With HSE06 on r²SCAN+rVV10 geometries, we obtain for Pca2₁ Hf0.5Zr0.5O2 with Y on 12.5% and Ta on 12.5% of the cation sites (zero pressure, single Hf12Zr12Y4Ta4O64 SQS realization, uniform (no nucleation or domain walls) switching through the tetragonal phase) (remark: not checked against measurements) an energy barrier for polarization reversal of 38.4 meV per formula unit.
Calculations on β-Ga2O3(010) prehydroxylated to 5.8 terminal and 5.8 bridging OH per nm² and then modified by exchanging 5.8 OH per nm² for F (1.37 nm^2 surface supercell) with r²SCAN+rVV10 yield a mean atoms-in-molecules (AIM) charge by Bader partitioning for added F with Ga coordination number 1 of -0.75 e and a mean F-Ga bond length for added F bonded to 1 Ga of 1.787 angstrom.
Calculations on N_O in amorphous In-Ga-Zn-O (In:Ga:Zn = 1:2:1) (O site originally coordinated by two Ga (1.84, 1.93 Å), one In (2.10 Å) and one Zn (2.30 Å)) with HSE06 (relaxed in HSE06) (remark: a learned potential made the glass; not checked against measurements, and a related check on crystals missed; one site in one model) yield a ΔE for filling V_O with ½N2 (q = 0 → -1, EF = E_CBM, negative if favorable) of -0.16 eV and a ΔE for filling V_O with ½N2 (q = +2 → -1, EF = E_CBM, negative if favorable) of -0.96 eV.
With PBEsol on HSE06 geometries, we obtain for iron at an interstitial site in β-silicon nitride (-2 charge state, spin-1, near-Cs symmetry) a sum of Fe atomic spin populations of 2.10 electrons, a sum of N atomic spin populations of 0.08 electrons and a sum of Si atomic spin populations of -0.17 electrons.
Calculations on silicon at an interstitial site in zinc-blende gallium antimonide with r²SCAN+rVV10 with HSE06 band edges (remark: a lower state may be missing; a charge may not be stable) yield a q_min (lowest stable charge state) of -1 e.
Calculations on nickel cluster containing 3 atoms on alpha-cristobalite SiO2(101), single silanol density 4.9 per nm² (lowest-energy geometry found, no chemical reaction with the support) with GGA-PBEsol (remark: the same calculation in r2SCAN+rVV10 missed its lab check; rests on an intact structure that is metastable against reacting with the surface; the flat form isn't level) yield an energy released per atom when isolated adatoms aggregate into the cluster (positive if exothermic) of 0.69 eV, an energy per atom relative to the bulk metal of 2.75 eV and a mean adsorption energy per atom relative to free atoms (positive = exothermic) of 2.71 eV.
With B2GP-PLYP-D3(BJ)//ωB97X-D3(BJ), we obtain for Cl atom elimination from HfCl4(AsH3) upon gas-phase electron capture to leave the HfCl3(AsH3)⁻ anion (remark: not checked against measurements; a ground state's spin is unsure) a 0 K thermochemical threshold energy of 4.12 eV.
With harmonic transition-state theory on rev-vdW-DF2, we obtain for the reaction AlHCl2* → AlHCl* + Cl* on Al-terminated RuAl(100) (remark: this method missed its lab check on barriers) a log10 of the forward rate constant in s⁻¹ at 200 °C of 6.7, a log10 of the forward rate constant in s⁻¹ at 300 °C of 7.8, a log10 of the forward rate constant in s⁻¹ at 400 °C of 8.5, a log10 of the site-normalized backward rate constant in s⁻¹ at unit coverages, 300 °C of 10.2 and a reactive sticking coefficient at 300 °C (log10) of 0.0.
Calculations on Al segregant at the coincidence interface between Ir(111) and β-Si3N4(0001) (most compressed Ir site, solute density 1/1.60 nm⁻², coincidence cell 25:3, twist 30°, ε(Si3N4) = 3.2%, 3.2%) with r²SCAN (remark: not checked against measurements; an idealized interface, with no sites tried inside the Si3N4) yield an E_seg relative to a substitutional site in bulk Ir (negative if bound) of 0.40 eV.
Calculations on the 102 O atoms in amorphous InZnO_x (In/Zn = 5/1) (no defects, quench #1) with r²SCAN (remark: such values missed their lab check; a learned potential made the glass) yield an avg. ¹⁷O QCC magnitude (C_Q, all sites) of 3.03 MHz, a site-averaged magnitude of the ¹⁷O NMR quadrupolar coupling C_Q (26 sites with 3 metal atoms in the first coordination shell) of 4.85 MHz, a site-averaged magnitude of the ¹⁷O NMR quadrupolar coupling C_Q (71 sites with 4 metal atoms in the first coordination shell) of 2.46 MHz and a site-averaged magnitude of the ¹⁷O NMR quadrupolar coupling C_Q (5 sites with 5 metal atoms in the first coordination shell) of 1.63 MHz.
With r²SCAN+rVV10//rev-vdW-DF2, we obtain for N(CH3)2* → CH3NCH2* + H* on the Si-terminated NbSi2(10-12) surface (remark: not checked against measurements) an energy of reaction with all species adsorbed separately of 0.28 eV.
Calculations on wurtzite Al0.75Sc0.25N doped with 16.7% La on the cation sites ((0001) film, 0% biaxial strain, one Al28Sc12La8N48 SQS) with GGA-PBEsol (remark: the same calculation in r2SCAN+rVV10 missed its lab check) yield a kt^2 of 13.7 %.
Calculations on a C atom (bonded to 2 H and C, and to Ir of the surface; one of 2 alike) of intact adsorbed C2H4 on bare Ir(111) (coverage 0.98 per nm²) with r²SCAN ΔSCF on r²SCAN+rVV10 geometries (remark: not checked against measurements) yield a work-function-corrected C 1s BE shift (adsorbate-free surface Φ added) relative to C bonded to 2 H and C in gas-phase C2H4 of -2.32 eV, a C 1s core-level shift in the initial-state approximation (referenced to C bonded to 2 H and C in gas-phase C2H4, with the pre-adsorption work function added) of 1.18 eV and a core-hole relaxation part of the work-function-corrected ΔEB(C 1s) w.r.t. C attached to 2 H and C in gas-phase C2H4 (adsorbate-free surface's φ added) of -3.50 eV.
With ωB97X-D3(BJ), we obtain for gaseous ZnCl2(py)⁺ (doublet, cation of: dichloro(pyridine)zinc) a zero-point vibrational energy (ZPVE) of 2.566 eV.
Calculations on the gas-phase ion-pair formation e⁻ + Co(CO)(NO)(PH3) → Co(NO)(PH3)⁻ + CO⁺ + e⁻ with r²SCAN-D4//ωB97X-D3(BJ) (remark: not checked against measurements) yield a 0 K thermochemical threshold energy of 15.16 eV.
With rev-vdW-DF2//r²SCAN+rVV10, we obtain for the reaction C2H5* → C2H5(g) (desorption of a radical) at a surface As atom on otherwise clean GaAs(001)-β2(2×4) (a neighbouring As bears nothing, the dimer is a top one, 2.55 nm² cell) (remark: not checked against measurements) a desorption energy (E_des) of 1.39 eV.
With HISS, we obtain for hydrogen interstitial defect in amorphous In-Ga-Zn oxide of metal composition In:Ga:Zn = 1:1:4 (156-atom supercell, sample 4) (remark: a learned potential made the glass; not checked against measurements) a (+1/-1) transition level below the conduction band minimum (most stable site for each charge state, hydride only for charge -1) of -0.19 eV and an EC − ε(+1/-1) with each charge state at its lowest-energy site of 0.37 eV.
With r²SCAN-D4//PBE0-D3(BJ), we obtain for the gas-phase reaction [ZnMe(OAc)]2 → 2 ZnMe(OAc) (remark: not checked against measurements) a ΔH_diss at 298 K of 92.1 kJ/mol.
With r²SCAN+rVV10, we obtain for a C atom (bonded to 2 H and 2 C; C-C 1.52 to 1.53 Å) of intact adsorbed BuPO3H2 on hydroxylated monoclinic HfO2(-111) surface (2.3 terminal OH/nm², 2.3 bridging OH/nm²) (surface coverage 0.76 nm⁻²) (remark: at best metastable, as a reacted form is lower) a minimum bond distance r_min(C–H) of 1.09 angstrom, a maximum C–H bond length of 1.10 angstrom and a height h above the top non-H atom of the adsorbate-free slab of 2.2 angstrom.
With ωB97X-D3(BJ), we obtain for gaseous Se(OH)(OEt)⁺ (doublet, cation of: ethoxo(hydroxo)selenium) a charge on the Se atom from Hirshfeld population analysis (HPA) of 0.72 e, a q_Hirshfeld(OH) of 0.08 e, a q_Hirshfeld(OEt) of 0.20 e, an unpaired spin population on selenium from Hirshfeld analysis of 0.65, a Hirshfeld spin population of the OH ligand of 0.13 and a net Hirshfeld spin of the OC2H5 fragment of 0.21.
With HISS, we obtain for a Ge vacancy near the pseudomorphic Si0.75Ge0.25/Si(001) interface (4.9 Å from interface 1 on the Si0.75Ge0.25 side, at a site with 1 Ge and 3 Si nearest neighbours) (remark: one site in one model; shallow levels aren't counted) a charge state with minimum formation energy at the Si0.75Ge0.25 VBM of 1 e and a stable defect charge state at EF = EC of Si0.75Ge0.25 of -2 e.
With rev-vdW-DF2, we obtain for the reaction Ta(N(CH3)2)5* → Ta(CH3NCH2)(N(CH3)2)4* + H* on Al-terminated Al3Ta(110) (remark: this method missed its lab check; the barrier may be too low, as DFT didn't follow the whole path) an activation energy from the adsorbed reactant of 1.14 eV and a transition-state energy relative to the gas-phase reactant of 0.26 eV.
With r²SCAN ΔSCF on r²SCAN+rVV10 geometries, we obtain for an Al atom (in C3H8AlO2; bonded to 2 O, and to 2 O of the surface) of the adsorbed product of the step O-AlMe(OiPr)* + H2O → O-Al(OH)(OiPr)* + CH4 (earlier: AlMe2(OiPr) monomer binds at O-H and loses Me as CH4) on OH-terminated amorphous InGaZnO4 (6.9 OH nm⁻²) (surface coverage 0.86 nm⁻²) (remark: not checked against measurements; one small patch, and a learned potential made the glass; the surface is metastable, as it has a lower form; the product may have lower forms) an Al 2p3/2 core-electron binding energy shift (ΔCEBE) from Al attached to O and 2 C in gaseous (CH3)2AlOCH(CH3)2 of -0.82 eV, an initial-state part of the Al 2p3/2 shift (relative to Al bonded to O and 2 C in gaseous AlMe2(OiPr)) of 0.11 eV and a final-state (screening) part of the Al 2p3/2 shift (relative to Al bonded to O and 2 C in gaseous AlMe2(OiPr)) of -0.93 eV.
With DFT-LDA, we obtain for ZrO2 in the polar orthorhombic Pca2_1 structure with Y replacing 6.25% and Ce replacing 3.12% of the cations, charge-balanced by vacancies on 1.56% of the O sites (zero external stress, single Zr29Y2CeO63 SQS cell, concerted ferroelectric switching by O migration across the cation layers via Pbcm) (remark: the same calculation in r2SCAN+rVV10 missed its lab check; real films switch at far lower fields) an ideal coercive field from the steepest point of the switching energy profile, forward of 14.5 MV/cm and an Ec (intrinsic, max. path slope, backward) of 17.0 MV/cm.
With r²SCAN, we obtain for rhombohedral (R3m) InGaZnO4 in which 6.25% of the In is replaced by Zr ([Zr] = 7.7×10²⁰ cm⁻³) (crystal with Ga and Zn in separate layers, periodic array of neutral dopants, at the undoped r2SCAN lattice, site symmetry 3m) (remark: not checked against measurements) a mean nearest-neighbour distance of zirconium of 2.143 angstrom, a length of the shortest bond to zirconium of 2.109 angstrom, a longest first-neighbour distance around the zirconium atom of 2.176 angstrom, a displacement of the Zr atom from its ideal lattice site of 0.24 angstrom and an average distance from the original host atom to its nearest neighbors before substitution of 2.188 angstrom.
Calculations on gaseous ZnMe(CH2Ph) (name: (benzyl)(methyl)zinc) with ωB97X-D3(BJ) yield a zero-point vibrational energy (ZPVE) of 4.197 eV.
Calculations on the reaction CH3N(CH)N* → CH3NN* + CH* on Pt(111) with harmonic transition-state theory on r²SCAN+rVV10//rev-vdW-DF2 (remark: the same calculation in rev-vdW-DF2 missed its lab check on barriers) yield a log10 of the forward rate constant in s⁻¹ at 200 °C of 6.0, a log10 of the forward rate constant in s⁻¹ at 300 °C of 7.4, a log10 of the forward rate constant in s⁻¹ at 400 °C of 8.4 and a log10 of the site-normalized backward rate constant in s⁻¹ at unit coverages, 300 °C of -1.7.
With r²SCAN + harmonic transition-state theory, we obtain for V_O defect in the interface region of a-HfO2 on a-In3GaZn2O8 (6.4 Å into the amorphous In3GaZn2O8 from interface 1, total charge +2, reaction: H in the O vacancy + H on a nearby anion → the vacancy + H2) (remark: one path at one site in one model; an end point may not be fully relaxed; the reactants have a lower arrangement; only H's modes are counted; no tunnelling; not checked against measurements) a forward kinetic isotope effect, kH/kD, at 125 °C of 3.3 and a forward kinetic isotope effect, kH/kD, at 400 °C of 2.2.
Calculations on one HCl molecule in OH-containing amorphous SiO2 (OH/Si molar ratio 1/6, cell composition Si36O75H6) (at the limiting aperture of a single model cell, centered 2.42 Å from the closest atom of the undeformed glass, with a nearest contact of 2.29 Å from diffusant H to network O) with r²SCAN on r²SCAN+rVV10 geometries (remark: not checked against measurements; the glass is a bond-switching model; a lower path may be missing) yield a bottleneck energy of the easiest permeation path through the glass, relative to the permeant in vacuum of 0.58 eV and an overall diffusion barrier along the optimal minimum-energy path (MEP) through the glass, referenced to the lowest-energy site of 0.88 eV.
Calculations on the reaction MoF5* + Al* → MoF4* + AlF* on Mo(110) with harmonic transition-state theory on RPBE//rev-vdW-DF2 (remark: only an estimate, as no saddle converged) yield a log10 k_fwd (s⁻¹ per site, unit coverages) at 200 °C of 7.1, a log10 k_fwd (s⁻¹ per site, unit coverages) at 300 °C of 8.0, a log10 k_fwd (s⁻¹ per site, unit coverages) at 400 °C of 8.7 and a log10 of the site-normalized backward rate constant in s⁻¹ at unit coverages, 300 °C of -4.9.
Calculations on cubic (B1) Al0.75Sc0.25N with 4.17% cation-site Mg and 4.17% anion-site O substitution (stress-free, Al34Sc12Mg2N46O2 SQS supercell, one configuration) with r²SCAN (remark: the same calculation in HSE06 missed its lab check) yield a theoretical bandgap energy (counting any defect levels) of 2.28 eV.
With HSE06+rVV10 on r²SCAN+rVV10 geometries, we obtain for one W atom on suspended single-layer 1T-HfSe2 with a closest-spaced pair of V_Se, one per face (remark: not checked against measurements; may not be converged; the empty opening is metastable; assumes that the spin changes freely) an Eb for penetration through the sheet, from the landing site of 1.18 eV.